First-principles data

Q: What does rev-vdW-DF2 give for the elementary step AlFI3* → AlFI2* + I* on D0₂₃-type ZrAl3(110) with Al termination (remark: this method puts whole depositions too far uphill)?
A: The reaction energy (each species adsorbed separately) is -1.24 eV.

Q: What does transition-state theory on r²SCAN+rVV10 give for a single Os adatom on bare NiSi(010), in the setting Pnma, whose b is the shortest axis (remark: this method missed its lab check on barriers; the thin slab distorts; the surface is metastable, as it has a lower form; the prefactor is assumed, and may be tenfold off)?
A: The rate per path of hopping in the easiest direction (25 °C) is 1.7e-15 s⁻¹, the rate per path of hopping in the easiest direction (100 °C) is 5.7e-10 s⁻¹, the rate per path of hopping in the easiest direction (250 °C) is 0.0011 s⁻¹ and the rate per path of hopping in the easiest direction (400 °C) is 3.4 s⁻¹.

Task: estimate the LAK on r²SCAN geometries result for an O atom (bonded to 3 In; 3.40 Å from the defect) at an O vacancy (charge 0; the missing O was bonded to 1 In and 2 Ga; nearest metals Ga at 1.5 Å, In at 1.5 Å, Ga at 2.5 Å, Ga at 3.3 Å and In at 3.4 Å) in amorphous In-Ga-O with In:Ga = 1:2 (remark: such values missed their lab check; a learned potential made the glass).
Answer: quadrupole coupling C_Q of ¹⁷O 4.39 MHz

Q: What does DD-PBE0 on HSE06 geometries give for Ca on Sn's site in rutile SnO2 (P42/mnm) (charge 0, spin 1, about C2v symmetry, nucleus: Sn with 6 O at 2.00 to 2.09 Å, 3.67 Å from the atom with the most spin, mean of 4 alike)?
A: The net spin on the atom (in its Voronoi cell) is 0.000 electrons.

Q: What does LAK on r²SCAN geometries give for an In atom (bonded to 6 O; to 5 O without the defect; 3.88 Å from the defect) at interstitial H (charge -1; as H on metal; nearest metals Zn at 1.7 Å, Zn at 1.7 Å, Zn at 2.5 Å, Zn at 2.7 Å and In at 3.0 Å) in non-crystalline In–Ga–Zn oxide with [In]:[Ga]:[Zn] = 2:1:3 (remark: such values missed their lab check, which had only other elements; a learned potential made the glass; usually not the lowest form at this charge; includes a lasting rearrangement of the glass; the sign means little, as η is near 1)?
A: The quadrupole coupling C_Q of ¹¹⁵In is -159 MHz.

Task: estimate the HISS result for an N vacancy with added H near the interface of Si3N4 on the polar faces of GaN (5.1 Å into the amorphous Si3N4 from interface 1, the Ga face, (0001), of GaN against Si3N4) (remark: one site in one model; the passivant doesn't stay bonded at the defect; includes a wider rearrangement of the stack; its rebonding leaves an atom further out short of a bond; its depth differs with its charge; the same calculation in HSE06 missed its lab check).
Answer: transition level above valence band of GaN (+2/+1) 2.43 eV and transition level above valence band of GaN (+1/0) 3.47 eV

Task: estimate the HSE06 on r²SCAN geometries result for an O atom (bonded to 2 In and 1 Ga; to 2 In and 2 Ga without the defect; 3.11 Å from the defect) at an O vacancy holding one H (charge -1; as H on metal; the missing O was bonded to 1 Ga and 3 Zn; nearest metals Zn at 1.6 Å, Zn at 1.8 Å, Ga at 1.9 Å, Zn at 2.0 Å and In at 3.4 Å) in amorphous InGaZnO4 (remark: such values missed their lab check; a learned potential made the glass; metals trap two of the electrons, and in HSE06 such forms are almost never as stable as charge +1; the sign means little, as η is near 1).
Answer: quadrupole coupling C_Q of ¹⁷O 3.92 MHz

Q: What does rev-vdW-DF2 give for the loss of one H atom from adsorbed CCHCHCHCHC to the Pt(111) surface, leaving CCHCHCHCC* and H* (remark: this method missed its lab check)?
A: The activation barrier from the adsorbed reactant is 1.27 eV.

Task: estimate the ωB97M-V/SMD//B3LYP-D4 result for the wet-etch step in which water, helped by NH3, breaks the Si-Si bond of SiF2-Si on an edge of a ten-atom silicon cluster terminated by H (cluster model of the (100) Si face) (3 further explicit waters, etchant at 1 mol/L, associative path) (remark: this method missed its lab check).
Answer: Gibbs energy of the reactant complex relative to the separated reactants (25 °C) 29.0 kJ/mol, Gibbs energy of the first transition state relative to the separated reactants (Si-O forms, 25 °C) 29.2 kJ/mol, Gibbs energy of the first intermediate relative to the separated reactants (adduct, 25 °C) 14.8 kJ/mol, Gibbs energy of the second transition state relative to the separated reactants (H transfer, 25 °C) 16.9 kJ/mol, Gibbs energy of the second intermediate relative to the separated reactants (adduct, 25 °C) -23.5 kJ/mol and Gibbs energy of the third transition state relative to the separated reactants (Si-Si breaks, 25 °C) 4.9 kJ/mol

Q: What does HSE06 give for interstitial H near the HfSiO4/Si(001) interface (0.2 Å into the amorphous HfSiO4 from interface 1, the upper (001) face of Si against HfSiO4, bonded to 1 Hf + 1 Si at charge +1, bonded to 1 Si at charge -1) (remark: one site in one model; a metastable level; its rebonding leaves an atom further out short of a bond; this method missed its lab check)?
A: The transition level above valence band of Si (0/-1) is 0.41 eV, the transition level below conduction band of Si (0/-1) is 0.72 eV, the transition level above valence band of amorphous HfSiO4 (0/-1) is 3.17 eV and the transition level below conduction band of amorphous HfSiO4 (0/-1) is 2.73 eV.

Task: estimate the DD-RSH-CAM result for an Ag_Zn center in zinc-blende ZnS (remark: a charge may not be stable; less sure for a partly filled d or f shell; a lower state may be missing; this method missed its lab check).
Answer: transition level above valence band (+1/0) 0.39 eV, transition level below conduction band (+1/0) 3.71 eV, transition level above valence band (0/-1) 0.97 eV and transition level below conduction band (0/-1) 3.12 eV
In experiments on ZnS (phase not stated), the defect level above the valence band is 720 meV (for Ag, acceptor).

Q: What does HSE06 on r²SCAN geometries give for an O atom (bonded to 1 In, 1 Ga and 2 Zn; 3.49 Å from the defect) at an O vacancy with one H 3.4 Å away (charge -1; as H on metal; the missing O was bonded to 1 Ga and 3 Zn; the metals nearest to the vacant site are Zn at 1.5 Å, Ga at 1.6 Å, Zn at 2.8 Å, Zn at 3.3 Å and Zn at 3.4 Å) in amorphous In-Ga-Zn oxide (In:Ga:Zn = 1:1:2) (remark: such values missed their lab check; a learned potential made the glass; metals trap two of the electrons, and in HSE06 such forms are almost never as stable as charge +1)?
A: The quadrupole coupling C_Q of ¹⁷O is 2.10 MHz.